Calculated properties

We ran DFT-r2SCAN on Ga substituting for Nb in LaNbO4 in I41/a (1 in 8) and found that its substitution energy is 8.47 eV.
We ran DFT-HSE06 on a Re atom occupying a W lattice site ($\mathrm{Re_{W}}$) in α-tungsten carbide (1 in 18) and found that its substitution energy is -0.01 eV.
We ran r²SCAN+rVV10 on a W atom occupying a Mo lattice site ($\mathrm{W_{Mo}}$) in Ta$_{4}$Mo$_{2}$RuCo in R$\bar{3}$m (1 in 8) and found that its substitution energy is 0.30 eV.
We ran BEEF-vdW on a Se atom occupying a Te lattice site ($\mathrm{Se_{Te}}$) (6-fold site) in Nb$_{3}$Te$_{4}$ in P6$_{3}$/m (1 in 16) (remark: doubtful: it includes the strain energy of another functional's geometry) and found that its substitution energy is -0.70 eV.